Computed values

According to DFT-r2SCAN, Mg_Ir in Cu3Au-type NbIr₃ (2.08% Mg) has a density of states within about 0.4 eV of the Fermi level of 0.381 states/eV per atom.
At the DFT-r2SCAN level, neutral Si_W in tetragonal ZrWCoSi₂ in I4̄m2 (25-atom cell) shows a density of states within about 0.4 eV of the Fermi level of 0.625 states/eV per atom, a spin polarisation near the Fermi level of -22.92 %, a net spin moment of the cell of 6.074 μB and a largest spin moment on one atom of 1.872 μB.
According to EAM (force field), tetragonal Fe₃Pt₂Ni₇ in P4̄m2 has an elastic constant C44 of 104.4 GPa and a Poisson's ratio (Hill average) of 0.347.
According to DFT-r2SCAN, neutral Oᵢ in monoclinic ordered Ta₀.₅Nb₁.₅Co₃Cu in Cm (36-atom cell) has a largest shift of a host atom of 0.358 Å.
According to MS2, neutral V_P (next to 1 Al and 3 In) in orthorhombic In₂AlP₃ in C222 (24-atom cell) (remark: doubtful: the moment doesn't fit the electron count, so bands are partly filled on this k-mesh) has a net spin moment of the cell of 0.630 μB and a largest spin moment on one atom of 0.096 μB.
At the MACE-MPA-0 (machine-learned potential) level, Sc6BiO12 in R-3 shows a shear modulus (Hill average) of 64.72 GPa, a Young's modulus (Hill average) of 168.5 GPa, an elastic constant C11 of 225.6 GPa, an elastic constant C12 of 105.7 GPa, an elastic constant C13 of 91.65 GPa and an elastic constant C33 of 247.6 GPa.
At the DFT-HSE06 level, the (110) face of stetindite (CeSiO₄) (4.9 Å film) shows a calculated smallest direct gap of 3.378 eV.
According to PET-OMat-S+D3(BJ) (machine-learned potential), monoclinic GeSSe in P2₁/c has a lowest optical phonon at the zone centre (negative if imaginary) of 50.93 cm⁻¹.
According to r2SCAN+SOC, a neutral Ta-on-W antisite (site 2 of 2) in Ti2TaW2N5 in P3m1 (40-atom cell) has a density of states within about 0.4 eV of the Fermi level of 0.400 states/eV per atom.
At the DFT-HSE06 level, monoclinic Li₁₀ZnAgCu₂ in C2 shows a volume of 16 Å³/atom.
According to SG4, Lu_Y in rhombohedral Mg₃Y₂Cu in R3̄m (1 in 8) has a density of states within about 0.4 eV of the Fermi level of 0.931 states/eV per atom.
At the HISS level, the (100) face of orthorhombic ordered AlP₀.₆Sb₀.₄ in Imm2 (8.1 Å film) shows a calculated band gap of 2.1 eV.
At the optB88-vdW level, the (100) surface of Nb8Mn in I4/mmm (19.3 Å film) shows a work function of 3.4 eV.
According to DFT-r2SCAN, the (112̄0) face of rhombohedral Sr₂IrZn in R3m (10.8 Å film) has a work function of 2.9 eV.
At the DFT-HSE06 level, TiCoPtGa in I-4m2 (remark: doubtful: it includes the strain energy of another functional's geometry) shows a formation energy of -0.7 eV/atom.
According to DFT-PBEsol, CuSbSe in Pmn21 has a formation energy of -0.1 eV/atom.
At the MACE-MPA-0 (machine-learned potential) level, the (100) face of monoclinic ordered CuIn₀.₅Al₀.₅SSe in C2 (8.3 Å film) shows a surface energy of 0.8 J/m2.
According to DFT-r2SCAN, monoclinic IrPt₃Si₄ in Pm has a formation energy of -0.7 eV/atom.
According to PBEsol+DMFT, monoclinic FeCo₄Pd₅PtCu in Pm has a largest lasting moment of a d shell in the paramagnet of 2.874 μB and a largest instantaneous moment of a d shell of 3.010 μB.
According to GW (G₀W₀@r2SCAN), the (010) surface of MgCd2O3 in Cc (5.2 Å film) has a calculated band gap of 3.5 eV.
According to DFT-PBEsol, monoclinic BaAg₃Sb₂ in C2/m has a density of states within about 0.4 eV of the Fermi level of 0.244 states/eV per atom, a shear modulus (Hill average) of 20.00 GPa, a Young's modulus (Hill average) of 53.68 GPa, a Poisson's ratio (Hill average) of 0.342, a longitudinal speed of sound in a polycrystal of 3.265 km/s and a transverse speed of sound in a polycrystal of 1.599 km/s.
According to DFT-HSE06, Al_Hg (site 2 of 2) in tetragonal ordered Hg₀.₇₅Zn₀.₂₅Se in I4̄2m (1 in 12) has a calculated widest gap near the Fermi level of 0.403 eV and a calculated gap between filled and empty levels of 0.000 eV.
At the CAM-B3LYP level, monoclinic CsI₂ in C2/m (remark: doubtful: the step to a band edge, which was taken from another method's bands, may not hold here) shows a calculated band gap of 4.9 eV.
At the MACE-MPA-0 (machine-learned potential) level, Sr3CoRh2Ir3Ge6 in F222 shows a shear modulus (Hill average) of 46.16 GPa, a Young's modulus (Hill average) of 115.5 GPa, a highest zone-centre vibration of the computed cell of 222.3 cm⁻¹, an energy of mixing from SrRhIrGe2 and SrCoIrGe2 in the I-4m2 structure of -3.248 meV/atom, a Poisson's ratio (Hill average) of 0.251 and a longitudinal speed of sound in a polycrystal of 3.980 km/s.